First-principles data

crystal, symmetry, system, theory, remark, density of states within about 0.4 eV of the Fermi level [states/eV per atom]
InAg3O2, "Cmce, No. 64", "-1.5% biaxial strain in the (100) plane, other dimensions held", DFT-PBEsol, -, 0.133
HfNb2VO8, Cmmm, +0.8% uniaxial strain along [001], optB86b-vdW, "doubtful: the average over energy may be far from the value at the Fermi level itself, and can even change the other way", 0.412